Relaxed structures from a DFT study of O on As's site at the As core of the perfect 60° dislocation in GaAs (F-43m)

They can include metastable forms and reference structures, such as a clean host or a free molecule. Learned potentials proposed many of the starting structures, and made any amorphous part.

The defect in the dipole's cell (As287Ga288O, charge +1), relaxed in r2SCAN:
576
Lattice="18.9511 -19.7375 -0.8986 22.6495 19.7375 0.508 0 0 16.0337" pbc="T T T"
As 24.826 -0.434 -0.21
As 23.016 -3.712 0.028
Ga 18.332 -2.875 0.023
Ga 25.322 -2.872 0.03
As 16.089 -3.737 0.115
As 20.645 -16.863 0.197
Ga 23.024 -16.041 0.203
As 23.19 -13.572 0.235
As 25.61 -10.295 0.24
Ga 20.928 -9.455 0.223
As 20.872 -6.993 0.168
As 27.957 -6.928 0.221
Ga 16.26 -6.183 0.231
Ga 23.182 -6.178 0.152
As 30.337 -3.437 0.199
Ga 16.128 -16.036 0.252
As 16.278 -13.582 0.305
Ga 25.556 -12.79 0.26
Ga 18.58 -12.74 0.257
As 18.622 -10.282 0.26
Ga 27.952 -9.449 0.288
Ga 30.298 -5.995 0.284
Ga 14.066 -9.48 0.368
As 14.006 -7.057 0.366
Ga 11.628 -3.011 0.382
As 11.777 -10.269 0.502
Ga 32.877 -2.735 0.494
As 11.09 -0.653 0.522
Ga 9.445 -6.312 0.636
As 40.427 -0.437 0.647
As 7.153 -7.044 0.704
As 33.509 -0.313 0.731
Ga 35.92 0.453 0.683
As 9.437 -3.91 0.771
Ga 5.11 -2.885 0.842
As 36.463 2.878 0.826
As 5.581 -0.471 1.022
Ga 1.197 0.441 1.026
Ga 32.142 3.974 1.001
Ga 34.441 7.059 0.951
As 29.907 3.111 1.14
As 32.132 6.364 1.051
Ga 29.813 10.285 1.149
Ga 7.989 0.102 1.23
As 8.802 2.561 1.21
Ga 27.565 7.079 1.234
As 27.522 9.5 1.247
Ga 11.332 3.389 1.337
As 11.31 5.96 1.292
As 13.652 9.433 1.293
Ga 22.969 10.278 1.345
Ga 25.311 13.578 1.321
Ga 25.451 3.745 1.418
As 18.408 6.151 1.424
As 25.317 6.19 1.353
Ga 13.645 6.907 1.354
Ga 20.714 6.982 1.411
As 20.665 9.442 1.378
Ga 15.997 10.268 1.358
As 23.012 12.732 1.369
As 16.057 12.758 1.357
Ga 18.417 13.558 1.392
As 18.613 16.024 1.448
As 25.459 16.025 1.392
Ga 20.986 16.865 1.449
As 16.26 2.835 1.502
As 23.217 2.861 1.518
Ga 18.564 3.687 1.517
Ga 16.642 0.387 1.748
As 14.381 -0.52 1.752
As 21.371 -0.441 1.781
As 28.276 -0.357 1.785
Ga 23.627 0.423 1.752
As 19.523 -3.715 2.042
Ga 21.801 -2.884 2.006
As 26.605 -3.66 2.078
Ga 14.934 -2.913 2.113
Ga 28.95 -2.771 2.131
Ga 30.273 0.906 2.068
As 17.203 -16.88 2.246
Ga 19.538 -16.024 2.212
Ga 22.04 -12.741 2.237
As 22.092 -10.274 2.23
Ga 24.425 -9.467 2.232
As 17.421 -7.008 2.228
As 24.389 -6.987 2.172
Ga 19.702 -6.172 2.166
Ga 26.715 -6.142 2.199
As 19.709 -13.565 2.254
Ga 15.186 -12.741 2.326
As 15.208 -10.311 2.345
As 29.118 -10.329 2.312
Ga 17.485 -9.458 2.271
As 31.474 -6.89 2.318
As 12.754 -3.871 2.341
Ga 12.861 -6.285 2.388
Ga 10.626 -9.502 2.53
Ga 33.851 -6.12 2.457
As 34.013 -3.634 2.504
As 10.592 -7.096 2.591
Ga 36.45 -2.856 2.562
Ga 6.071 -6.19 2.723
Ga 8.378 -2.807 2.736
As 36.976 -0.425 2.677
Ga 39.361 0.423 2.665
As 6.15 -3.756 2.81
O 8.417 -0.863 2.849
Ga 32.578 0.734 2.779
Ga 35.465 3.798 2.852
As 35.538 6.222 2.931
As 2.251 -0.42 3.031
As 33.176 3.091 2.974
Ga 4.628 0.403 3.073
As 5.202 2.836 3.097
Ga 7.654 3.591 3.131
Ga 30.996 7.119 3.078
As 30.959 9.521 3.132
Ga 28.764 3.906 3.162
As 7.763 6.084 3.17
As 28.719 6.314 3.22
Ga 10.136 6.878 3.256
As 24.115 9.461 3.341
Ga 12.485 10.316 3.273
Ga 26.395 10.315 3.265
As 26.423 12.753 3.306
As 12.698 2.688 3.392
As 26.602 2.914 3.427
As 14.886 6.121 3.38
As 21.889 6.164 3.419
Ga 17.214 6.97 3.414
Ga 24.167 7.012 3.361
As 17.179 9.445 3.37
Ga 19.508 10.266 3.382
As 19.563 12.731 3.394
Ga 21.891 13.564 3.384
As 22.078 16.021 3.445
Ga 24.407 16.887 3.418
As 19.777 2.861 3.546
Ga 15.013 3.64 3.466
Ga 22.05 3.708 3.507
Ga 20.176 0.415 3.747
Ga 27.047 0.498 3.737
As 17.915 -0.441 3.771
As 24.827 -0.434 3.8
Ga 13.237 0.265 3.782
As 23.019 -3.713 4.039
Ga 18.353 -2.877 4.03
Ga 25.325 -2.872 4.039
As 16.113 -3.747 4.113
As 20.648 -16.862 4.208
Ga 23.029 -16.036 4.195
As 23.19 -13.569 4.24
As 25.609 -10.293 4.247
Ga 20.929 -9.456 4.233
As 20.875 -6.994 4.179
As 27.957 -6.927 4.228
Ga 16.274 -6.195 4.235
Ga 23.184 -6.179 4.162
As 30.336 -3.436 4.206
Ga 16.127 -16.035 4.266
As 16.277 -13.581 4.323
Ga 25.556 -12.788 4.264
Ga 18.58 -12.741 4.266
As 18.623 -10.283 4.272
Ga 27.951 -9.448 4.293
As 14.034 -7.107 4.343
Ga 30.298 -5.994 4.291
Ga 14.08 -9.52 4.362
Ga 11.651 -3.132 4.371
As 11.779 -10.276 4.504
Ga 32.877 -2.735 4.502
Ga 9.415 -6.272 4.576
As 11.167 -0.751 4.621
Ga 8.553 0.067 4.606
As 7.138 -7.039 4.71
As 9.387 -3.849 4.672
As 40.431 -0.434 4.664
As 33.508 -0.314 4.74
Ga 35.92 0.452 4.693
Ga 5.137 -2.839 4.822
As 36.463 2.877 4.837
As 5.871 -0.488 4.957
Ga 1.204 0.438 5.048
Ga 32.14 3.972 5.01
Ga 34.44 7.053 4.958
As 8.89 2.61 5.052
As 29.905 3.111 5.149
As 32.13 6.362 5.059
Ga 27.564 7.08 5.242
Ga 29.81 10.288 5.155
Ga 11.349 3.467 5.289
As 11.325 6.005 5.289
As 13.659 9.446 5.298
As 27.52 9.501 5.254
Ga 25.323 13.587 5.327
Ga 25.452 3.746 5.426
As 18.416 6.163 5.432
As 25.317 6.191 5.361
Ga 13.662 6.928 5.357
Ga 20.722 6.99 5.419
As 20.671 9.45 5.386
Ga 16.004 10.276 5.366
Ga 22.975 10.284 5.353
As 23.022 12.739 5.376
As 16.061 12.764 5.366
Ga 18.421 13.562 5.403
As 25.485 16.035 5.397
As 16.281 2.845 5.516
As 23.218 2.861 5.526
Ga 18.581 3.702 5.527
As 18.617 16.027 5.461
Ga 20.991 16.867 5.465
As 14.553 -0.505 5.789
As 21.373 -0.44 5.795
As 28.276 -0.357 5.795
Ga 16.778 0.412 5.764
Ga 23.629 0.422 5.763
Ga 21.805 -2.884 6.018
As 19.527 -3.716 6.056
As 26.605 -3.66 6.088
Ga 14.972 -2.936 6.112
Ga 28.95 -2.772 6.14
Ga 30.272 0.906 6.077
Ga 19.541 -16.022 6.218
Ga 22.041 -12.741 6.244
As 22.094 -10.275 6.239
Ga 24.426 -9.466 6.24
As 17.422 -7.011 6.241
As 24.391 -6.987 6.182
Ga 19.703 -6.173 6.178
Ga 26.716 -6.142 6.208
As 17.205 -16.88 6.258
As 19.71 -13.563 6.264
Ga 15.184 -12.73 6.344
As 29.118 -10.326 6.318
Ga 17.484 -9.46 6.282
As 31.474 -6.888 6.326
As 12.833 -4 6.283
As 15.2 -10.297 6.371
Ga 12.898 -6.391 6.368
Ga 10.616 -9.481 6.514
As 10.582 -7.067 6.545
Ga 33.852 -6.119 6.466
As 34.013 -3.633 6.514
Ga 36.45 -2.855 6.572
Ga 6.048 -6.215 6.741
As 36.974 -0.424 6.688
Ga 39.359 0.424 6.676
As 6.093 -3.787 6.816
Ga 8.371 -3.078 6.769
Ga 32.577 0.735 6.787
Ga 35.464 3.8 6.861
As 35.538 6.224 6.94
As 8.83 -0.668 7.006
As 2.348 -0.423 7.008
Ga 4.774 0.397 6.97
As 33.175 3.092 6.983
As 11.241 -0.875 7.102
As 5.23 2.836 7.081
Ga 7.683 3.521 7.077
As 7.778 6.045 7.148
Ga 30.996 7.12 7.085
As 30.957 9.524 7.137
Ga 28.763 3.907 7.172
As 28.719 6.315 7.229
Ga 10.134 6.884 7.26
Ga 12.487 10.318 7.281
Ga 26.389 10.303 7.276
As 26.407 12.736 7.319
As 12.689 2.794 7.396
As 26.602 2.915 7.437
As 14.896 6.148 7.389
As 21.889 6.164 7.429
Ga 17.226 6.984 7.424
Ga 24.167 7.009 7.37
As 17.186 9.457 7.379
As 24.11 9.457 7.351
Ga 19.515 10.274 7.391
As 19.573 12.738 7.403
Ga 21.903 13.57 7.392
Ga 24.44 16.894 7.421
Ga 15.038 3.675 7.479
Ga 22.054 3.71 7.517
As 22.102 16.028 7.453
As 19.782 2.863 7.557
Ga 13.288 0.419 7.67
Ga 27.047 0.498 7.748
As 17.942 -0.438 7.809
As 24.827 -0.434 7.812
Ga 20.198 0.421 7.774
Ga 18.357 -2.879 8.045
As 16.115 -3.75 8.131
As 23.021 -3.715 8.052
Ga 25.326 -2.873 8.05
As 20.664 -16.863 8.206
Ga 23.048 -16.045 8.196
As 23.198 -13.577 8.241
As 25.614 -10.306 8.247
Ga 20.93 -9.457 8.242
As 20.875 -6.995 8.191
As 27.957 -6.927 8.237
Ga 16.269 -6.197 8.245
Ga 23.186 -6.182 8.173
As 30.335 -3.436 8.215
Ga 11.639 -3.135 8.189
Ga 16.126 -16.031 8.274
As 16.277 -13.577 8.336
Ga 25.567 -12.807 8.254
Ga 18.581 -12.739 8.277
As 18.623 -10.282 8.283
Ga 27.952 -9.448 8.302
Ga 30.298 -5.994 8.3
Ga 14.07 -9.493 8.396
As 14.015 -7.072 8.398
As 11.771 -10.257 8.497
Ga 32.875 -2.734 8.511
Ga 9.469 -6.34 8.605
As 7.16 -7.036 8.716
As 9.444 -3.939 8.708
As 40.462 -0.435 8.655
As 33.505 -0.312 8.749
Ga 35.915 0.455 8.702
As 36.462 2.881 8.847
Ga 5.172 -2.859 8.869
As 5.755 -0.437 9.049
Ga 1.252 0.435 9.02
Ga 32.14 3.976 9.018
Ga 34.437 7.068 8.959
Ga 8.163 0.391 9.117
As 32.13 6.366 9.067
As 8.849 2.773 9.156
As 29.906 3.113 9.157
Ga 29.814 10.291 9.166
As 11.321 6.03 9.303
Ga 27.567 7.08 9.252
As 13.661 9.454 9.308
As 27.524 9.502 9.264
Ga 25.328 13.593 9.343
Ga 11.378 3.503 9.362
Ga 25.453 3.746 9.436
As 18.416 6.163 9.442
As 25.319 6.192 9.371
Ga 13.665 6.939 9.371
Ga 20.722 6.991 9.429
As 20.672 9.451 9.395
Ga 16.007 10.281 9.375
Ga 22.977 10.286 9.364
As 23.026 12.742 9.388
As 16.064 12.768 9.374
Ga 18.425 13.565 9.41
As 25.502 16.047 9.417
As 16.273 2.858 9.526
As 23.219 2.862 9.537
Ga 18.58 3.701 9.536
As 18.625 16.029 9.466
Ga 21.003 16.87 9.466
As 14.432 -0.504 9.708
Ga 16.688 0.415 9.738
As 21.379 -0.44 9.815
As 28.276 -0.357 9.805
Ga 23.634 0.424 9.779
Ga 21.804 -2.885 10.029
As 19.525 -3.716 10.07
As 26.606 -3.662 10.098
Ga 14.926 -2.93 10.098
Ga 30.272 0.908 10.088
Ga 19.549 -16.025 10.22
Ga 22.049 -12.745 10.249
As 22.097 -10.279 10.247
As 24.394 -6.999 10.191
Ga 19.7 -6.174 10.188
Ga 26.717 -6.145 10.219
Ga 28.95 -2.772 10.15
As 17.211 -16.88 10.26
As 19.716 -13.566 10.269
As 29.119 -10.315 10.331
Ga 17.482 -9.455 10.292
Ga 24.433 -9.483 10.25
As 17.417 -7.006 10.254
As 31.475 -6.885 10.335
As 12.706 -3.781 10.303
Ga 15.181 -12.727 10.355
As 15.198 -10.293 10.387
Ga 12.847 -6.219 10.382
Ga 10.635 -9.5 10.534
Ga 33.853 -6.117 10.474
As 34.015 -3.632 10.52
As 10.601 -7.095 10.587
Ga 36.452 -2.854 10.575
Ga 6.073 -6.207 10.75
As 36.982 -0.424 10.687
Ga 39.371 0.424 10.665
As 6.166 -3.774 10.844
Ga 8.464 -3.076 10.792
Ga 32.577 0.737 10.798
Ga 35.462 3.81 10.868
As 35.532 6.237 10.946
As 2.296 -0.415 11.037
As 33.175 3.095 10.991
As 9.082 -0.721 11.103
Ga 4.679 0.435 11.058
As 5.219 2.862 11.111
Ga 30.997 7.124 11.095
As 30.964 9.528 11.147
Ga 7.658 3.624 11.165
Ga 28.765 3.907 11.18
As 7.767 6.107 11.189
As 28.721 6.316 11.238
Ga 10.139 6.899 11.286
Ga 12.488 10.323 11.293
Ga 26.394 10.309 11.284
As 26.425 12.745 11.328
As 12.686 2.734 11.4
As 26.603 2.915 11.446
As 14.888 6.138 11.399
As 21.887 6.163 11.438
Ga 17.217 6.978 11.433
Ga 24.166 7.01 11.379
As 17.183 9.453 11.388
As 24.114 9.459 11.36
Ga 19.512 10.271 11.4
As 19.57 12.736 11.412
Ga 21.899 13.569 11.402
Ga 24.433 16.892 11.437
Ga 15.008 3.66 11.488
Ga 22.048 3.707 11.526
As 22.097 16.026 11.462
Ga 13.172 0.283 11.615
As 19.773 2.862 11.567
As 17.883 -0.434 11.794
As 24.829 -0.434 11.824
Ga 20.155 0.415 11.769
Ga 27.049 0.499 11.759
Ga 18.326 -2.873 12.043
As 16.079 -3.734 12.13
As 23.019 -3.716 12.06
Ga 25.325 -2.873 12.059
As 20.651 -16.86 12.219
Ga 23.031 -16.028 12.219
Ga 20.93 -9.459 12.25
As 20.874 -6.996 12.199
As 27.958 -6.929 12.249
Ga 23.185 -6.183 12.178
As 30.337 -3.437 12.224
Ga 16.13 -16.035 12.279
As 16.279 -13.58 12.34
As 23.193 -13.566 12.26
Ga 25.564 -12.802 12.304
Ga 18.583 -12.74 12.282
As 18.623 -10.283 12.29
As 25.614 -10.303 12.275
Ga 27.953 -9.45 12.32
Ga 16.254 -6.181 12.252
Ga 30.299 -5.995 12.31
Ga 14.056 -9.454 12.389
As 13.987 -7.022 12.38
Ga 11.642 -3.016 12.395
As 11.772 -10.257 12.527
Ga 32.878 -2.734 12.518
As 11.139 -0.648 12.455
Ga 9.464 -6.362 12.63
As 7.156 -7.047 12.732
As 9.471 -3.979 12.747
As 40.429 -0.436 12.665
Ga 35.924 0.456 12.703
As 33.513 -0.313 12.754
As 36.464 2.883 12.849
Ga 5.171 -2.863 12.878
Ga 1.196 0.444 13.038
Ga 32.142 3.978 13.027
Ga 34.44 7.069 12.977
As 5.729 -0.449 13.067
Ga 8.157 0.338 13.119
As 32.132 6.368 13.076
As 8.837 2.741 13.177
As 29.907 3.115 13.167
Ga 29.811 10.283 13.175
As 11.318 6.008 13.311
Ga 27.564 7.077 13.26
As 13.657 9.448 13.318
As 27.521 9.497 13.272
Ga 25.328 13.588 13.349
Ga 11.358 3.466 13.352
Ga 25.45 3.743 13.444
As 25.316 6.188 13.379
Ga 13.655 6.93 13.38
Ga 20.717 6.987 13.437
As 20.67 9.447 13.404
Ga 16.002 10.276 13.384
Ga 22.974 10.283 13.372
As 23.025 12.739 13.395
As 16.06 12.763 13.383
Ga 18.42 13.562 13.418
As 25.503 16.039 13.423
As 16.258 2.846 13.534
As 23.215 2.86 13.544
Ga 18.563 3.695 13.546
As 18.41 6.158 13.451
As 18.615 16.026 13.473
Ga 20.988 16.866 13.472
As 14.427 -0.512 13.727
As 21.354 -0.441 13.813
As 28.281 -0.356 13.813
Ga 16.671 0.402 13.765
Ga 23.616 0.42 13.782
Ga 21.791 -2.884 14.03
As 19.509 -3.712 14.068
As 26.607 -3.66 14.105
Ga 14.925 -2.915 14.13
Ga 30.277 0.909 14.092
Ga 19.541 -16.023 14.233
As 24.392 -6.987 14.199
Ga 19.693 -6.17 14.191
Ga 26.717 -6.141 14.227
Ga 28.952 -2.771 14.158
As 17.206 -16.884 14.269
As 19.711 -13.565 14.279
Ga 22.042 -12.741 14.266
As 22.095 -10.275 14.257
As 29.117 -10.337 14.343
Ga 17.479 -9.452 14.297
Ga 24.426 -9.466 14.261
As 17.409 -7.001 14.256
As 31.473 -6.893 14.345
Ga 15.18 -12.719 14.353
As 15.192 -10.28 14.376
Ga 12.855 -6.256 14.419
As 12.739 -3.842 14.389
Ga 33.849 -6.121 14.483
As 34.011 -3.635 14.529
Ga 10.627 -9.487 14.562
As 10.59 -7.081 14.629
Ga 36.447 -2.856 14.585
As 36.974 -0.425 14.699
Ga 39.358 0.422 14.684
Ga 6.066 -6.202 14.757
Ga 8.464 -3.082 14.796
Ga 32.583 0.736 14.802
As 6.159 -3.773 14.858
Ga 35.467 3.803 14.876
As 2.251 -0.418 15.037
Ga 4.616 0.436 15.039
As 33.178 3.094 14.998
As 35.537 6.229 14.956
As 5.196 2.847 15.121
Ga 30.998 7.122 15.104
As 9.02 -0.725 15.203
Ga 7.659 3.524 15.214
Ga 28.765 3.907 15.189
As 7.77 6.042 15.22
As 28.721 6.315 15.247
As 30.962 9.524 15.158
Ga 10.134 6.865 15.3
Ga 12.483 10.312 15.303
Ga 26.393 10.307 15.292
As 26.42 12.742 15.337
As 12.664 2.711 15.402
As 14.88 6.124 15.407
As 21.886 6.16 15.445
Ga 17.209 6.969 15.442
Ga 24.164 7.008 15.387
As 17.178 9.445 15.396
As 24.112 9.457 15.368
Ga 19.507 10.266 15.407
As 19.565 12.731 15.418
Ga 21.893 13.564 15.407
Ga 24.415 16.887 15.434
As 26.603 2.915 15.453
Ga 14.989 3.643 15.496
Ga 22.046 3.705 15.533
As 22.083 16.022 15.465
Ga 13.112 0.256 15.629
As 19.771 2.859 15.572
As 17.878 -0.439 15.815
Ga 20.149 0.413 15.783
Ga 27.047 0.499 15.762
